tetragonal ordered CdS0.5Se0.5 in #115 / RPBE / computed direct band gap: 0.802 eV
orthorhombic BaCuF4 in #36, uniaxial [100] strain of -1% / DFT (r2SCAN) / DOS near EF (about ±0.4 eV): 0.333 states/eV per atom